DFT results

Crystal	Symmetry	Case	Method	Result
orthorhombic Sc₃SbSe₂	Immm, no. 71	pressure: 0.5 GPa	LDA	lowest zone-centre optic mode frequency (negative when imaginary) 72.72 cm^-1
trigonal VMo₃S₂Se₆	P3m1, no. 156	-	rVV10	lowest zone-centre optic mode frequency (negative when imaginary) 16.46 cm^-1
orthorhombic Ga₅N₄As	Imm2, no. 44	-	PET-MAD-S 1.6 (machine-learned potential)	lowest zone-centre optic mode frequency (negative when imaginary) 97.51 cm^-1
A15 Ta₃Ge	-	-	r²SCAN	lowest zone-centre optic mode frequency (negative when imaginary) 50.15 cm^-1
tetragonal K₂LiIrCl₆	I4/m, no. 87	lattice fixed to that of Rb₂LiIrCl₆	HSE	lowest zone-centre optic mode frequency (negative when imaginary) -26.62 cm^-1
orthorhombic AlB₃P₂Sb₂	Cmm2, no. 35	pressure: 12 GPa	PET-MAD-S 1.6 (machine-learned potential)	lowest zone-centre optic mode frequency (negative when imaginary) 85.29 cm^-1
Si5C2Ge3	R3m	at 4 GPa	GGA-PBEsol	lowest zone-centre optic mode frequency (negative when imaginary) 54.78 cm^-1
C54 titanium digermanide	Fddd, no. 70	biaxial ε∥ = -0.5%, (001) plane	GGA-PBEsol	lowest zone-centre optic mode frequency (negative when imaginary) 96.57 cm^-1
monoclinic P₂Te₅	C2/m, no. 12	-	r²SCAN+D3(BJ)	lowest zone-centre optic mode frequency (negative when imaginary) 46.80 cm^-1
orthorhombic Swarts reagent	Ama2, no. 40	pressure: 1.5 GPa	HSE06+D3	lowest zone-centre optic mode frequency (negative when imaginary) 73.91 cm^-1
trigonal TaCrC	P3m1, no. 156	biaxial ε∥ = +1.5%, (112̄0) plane	PET-OMat-S (machine-learned potential)	lowest zone-centre optic mode frequency (negative when imaginary) 157.7 cm^-1
monoclinic LiSbO₂	C2/c, no. 15	-	GGA-PBEsol	lowest zone-centre optic mode frequency (negative when imaginary) 109.1 cm^-1; average high-frequency dielectric constant 4.238; n_avg (long-wavelength limit, mean over directions) 2.059
trigonal ZrSSe	P3̄m1, no. 164	lattice fixed to that of PtSSe	rVV10	lowest zone-centre optic mode frequency (negative when imaginary) 67.22 cm^-1
CaC2	P42/mnm	-	BEEF-vdW	lowest zone-centre optic mode frequency (negative when imaginary) -68.86 cm^-1
tetragonal IrNi₂InB	P4/mmm, no. 123	-	HSEsol	lowest zone-centre optic mode frequency (negative when imaginary) 91.72 cm^-1
trigonal YScZn₂Ga₂	P3̄m1, no. 164	-	PET-OMAD-S (machine-learned potential)	lowest zone-centre optic mode frequency (negative when imaginary) -68.68 cm^-1
tetragonal Hf₅Cd	P4/mmm, no. 123	+2% strain along [100], no Poisson relaxation	r²SCAN	lowest zone-centre optic mode frequency (negative when imaginary) 53.76 cm^-1
cubic germanium diphosphide	Pa3̄, no. 205	-	vdW-DF3-opt2	lowest zone-centre optic mode frequency (negative when imaginary) 86.68 cm^-1
rhombohedral EuSnSeTe	R3̄m, no. 166	-	GGA-PBEsol	lowest zone-centre optic mode frequency (negative when imaginary) 33.69 cm^-1
orthorhombic Cd₂ZnSeTe₂	Imm2, no. 44	-	r²SCAN	lowest zone-centre optic mode frequency (negative when imaginary) 34.24 cm^-1; mean phonon thermal conductivity κph at a temperature of 300 K 3.755 W/mK; κl,avg (300 K, no isotope scattering) 3.816 W/mK
rhombohedral strontium fluorotitanate	R3̄m, no. 166	biaxial ε∥ = -2.25%, (0001) plane	r²SCAN	lowest zone-centre optic mode frequency (negative when imaginary) -71.58 cm^-1; average high-frequency dielectric constant 2.562; n_avg (long-wavelength limit, mean over directions) 1.601; birefringence (ne − no) 0.037
trigonal Ge₄SnC₃	P3m1, no. 156	-	r²SCAN	lowest zone-centre optic mode frequency (negative when imaginary) 62.82 cm^-1
tetragonal YRu₂P₂	I4/mmm, no. 139	+1.12% [100]/[001] shear strain	r²SCAN	lowest zone-centre optic mode frequency (negative when imaginary) 96.39 cm^-1
ZrAuZn	P63/mmc	-	PET-OMat-S (machine-learned potential)	lowest zone-centre optic mode frequency (negative when imaginary) 84.03 cm^-1